Computed values

We ran DFT-r2SCAN on the (20-1) surface of O2 Sn1 Zn1 (C2/m) and found that its surface energy per unit area is 0.1 J m⁻².